Simulation summary

ordered Cd0.25Hg0.25Zn0.5S (Cm), (100) plane strained biaxially by -1%
functional: PET-MAD-S 1.6 (machine-learned potential)
volume: 22 A^3/atom

fluorite-type SiO2 (Fm-3m)
functional: LDA
ΔE (vs. P1 phase): 1004 meV atom⁻¹

CuCrP2S6 (C2)
functional: rev-vdW-DF2
highest spin moment of any atom: 2.797 μB

MgSc2Ga2 (P4/mbm), (001) plane strained biaxially by +1.5%
functional: r²SCAN
DOS near E_F (about ±0.2 eV): 0.672 states/eV per atom

CoPtSi2 (P2_1)
functional: PET-OMat-S (machine-learned potential)
volume: 13 A^3/atom

ScCd4 (I4/m), under uniaxial strain of -2% in the [001] direction
functional: GGA-PBE
Fermi-level density of states: 0.545 states/eV per atom

RuCo2IrSi8 (R3m)
functional: PET-OMat-S (machine-learned potential)
remark: without LO-TO splitting
highest Γ-point phonon frequency: 352 cm-1

ScAlSe3 (P63/mmc)
functional: SevenNet-l3i5 (machine-learned potential)
volume: 24 A^3/atom

cubic WO3, (110) plane strained biaxially by -0.75%
functional: GGA-PBE
remark: doubtful
CBM effective mass: 0.24 m_e
experiment: unstrained WO3 (P21/c): electron mass 0.9 m_e (298 K, approximate value)

HfOsSi (P-62m), -1.2% uniaxial strain along [11-20]
functional: GGA-PBEsol
remark: doubtful: the average over energy may be far from the value at the Fermi level itself, and can even change the other way
DOS near E_F (about ±0.2 eV): 0.424 states/eV per atom

Mo3InTe3 (P6_3/m), (0001) plane strained biaxially by -3%
functional: r²SCAN
E_strained − E_unstrained: 8.980 meV atom⁻¹
average in-plane normal stress (+ tensile, − compressive): -1.951 GPa

cubic perovskite BaTiO3, at a pressure of 4 GPa
functional: PW91
calculated minimum direct band gap: 1.906 eV
experiment: BaTiO3 (Pm-3m) at ambient pressure: band gap 3.41 eV (thermal gap from high-temperature equilibrium conductivity (above 600 C), conductivity minimum vs PO2)